Sr2Zn3 (space group Immm) by GGA-PBEsol -> total magnetic moment per atom 0.0 μ_B/atom
TiWB4 (space group Immm) by r²SCAN -> total magnetic moment per atom 0.0 μ_B/atom
NaH2F2(BF4) (space group C2) by r2SCAN+rVV10 -> total magnetic moment per atom 0.0 μ_B/atom
BiFeO4 (space group Cmmm) by r²SCAN -> total magnetic moment per atom 0.0 μ_B/atom
MgScAl3SiN6 (space group P21) by r²SCAN -> total magnetic moment per atom 0.0 μ_B/atom
BeS₂ (space group I4̄2d) by r²SCAN -> total magnetic moment per atom 0.0 μ_B/atom
MoAs₂Te₂ (space group P3m1) by r2SCAN+D4 -> total magnetic moment per atom 0.0 μ_B/atom
ScSnCl4F (space group C2) by r2SCAN+rVV10 -> total magnetic moment per atom 0.0 μ_B/atom